[a mean-field microkinetic model on RPBE//rev-vdW-DF2 (worse than guessing on published processes)] Ir thermal ALD (Ir(MeCp)(CHD)/purge/O3/purge/H2/purge) on Ir(211), doses: 10 Pa for 2 s then 100 Pa for 10 s then 100 Pa for 10 s, with 5 s purges, chd: 1,3-cyclohexadiene (remark: this model missed its lab check; every site acts as a step edge in the model; the precursor already loosens a ligand as it lands; the model has no sink for the precursor's carbon, so any that stays limits growth; etching; that may be false, as this functional puts deposition too far uphill; etching may be this functional's error): net Ir growth per cycle (100 °C) = -6.6e+06 atoms/nm², net Ir growth per cycle (200 °C) = -5.8e+06 atoms/nm², net Ir growth per cycle (300 °C) = -5.3e+06 atoms/nm², net Ir growth per cycle (400 °C) = -4.9e+06 atoms/nm²